Computed values

formula & system & method & remark & Gibbs free energy of activation ΔG‡ at 25 °C for the greatest climb from the reactants or any previously reached minimum [kJ/mol] & log10 of the per-bond transition state theory rate in s⁻¹ at 25 °C in pure H2O \\
\hline
Si-O bond breaking by H2O in the water-solvated Si(OH)$_3$-OSi(OH)$_3$ cluster model of SiO$_2$ & 1 further explicit water, in pure water, associative path & PBE0-D3(BJ)/SMD//B3LYP-D4 & this method missed its lab check & 106.3 & -5.8 \\